Rh₄SrP₃ (P4/mmm, No. 123) by r²SCAN -> average volume per atom 16.6 Å³/atom
potassium tetrafluoroberyllate (K₂BeF₄) (Pnma, No. 62) by r²SCAN0 -> magnetization M 0.00 Bohr magnetons per atom
TiV2Ge2 (P4/mbm) by r²SCAN -> ΔHf -0.42 eV atom⁻¹
Cr₃FeS₆ (P1̄, No. 2) by r²SCAN -> ΔHf -0.88 eV atom⁻¹